Calculated properties

| Formula | Space group | Theory | Closest O–H contact distance [Å] | Closest N–H contact distance [Å] | Closest C–H contact distance [Å] | Closest C–O contact distance [Å] | Closest C–N contact distance [Å] | Closest Cu–N contact distance [Å] |
|---|---|---|---|---|---|---|---|---|
| C₁₁H₁₄CuN₄O₇ | P1̄ | r²SCAN+rVV10 | 0.97 | 1.02 | 1.08 | 1.24 | 1.33 | 1.90 |